Computed values

crystal	space group	case	method	remark	result
ordered In0.5Al0.5Po	I4/mcm, #140	-	r2SCAN	-	V/N 33.3 Å3/atom
V2WB6	P6/mmm	(10-10) surface, 13.6 Å film	MACE-MPA-0 (machine-learned potential)	-	surface energy σ 3.04 J m⁻²
HfTaMn2 intermetallic	P4/mmm, #123	(110) facet, 8.7 Å thick film	BEEF-vdW	-	net spin moment 0.46 μB per atom
(010) ordered AgCl0.5Br0.5 surface	Fmm2, #42	5.9 Å thick film	HSE06	-	surface energy σ 0.11 J m⁻²
BaO2 (barium peroxide)	Cmce, #64	-	DD-RSH-CAM	-	calculated largest gap near EF 6.253 eV; calculated HOMO-LUMO energy gap ΔEHL 6.253 eV
(11-20) CsNaPH surface	P3m1, #156	20.3 Å thick film	optB86b-vdW	-	EA 2.27 eV
YSc2Ni3	P4/mmm	-	PBEsol	-	frequency of the lowest Γ-point optical mode (negative values denote imaginary frequencies) 83.57 cm^-1
MgHfBi intermetallic	I4/mmm, #139	Mo substituting for Hf, 1-in-10 replacement	AM05	doubtful: it includes the strain energy of another functional's geometry	ΔE_sub 1.31 eV
Ni6Sb	P4/mmm	-	LDA	-	density of states within about 0.4 eV of the Fermi energy 1.343 states/eV per atom; spin polarization near the Fermi level -38.55 %; maximum local spin moment 0.593 Bohr magnetons
LaPtSn intermetallic	P31m, #157	Sb substituting for Sn, 1-in-9 replacement	HISS	-	density of states within about 0.4 eV of the Fermi energy 0.304 states/eV per atom
(11-20) CdZn4SeTe4 surface	R3m, #160	4.3 Å thick film	PBEsol	-	surface energy σ 0.24 J m⁻²
BaSrSbCl	R3m, #160	-	LAK	-	calculated band gap 1.28 eV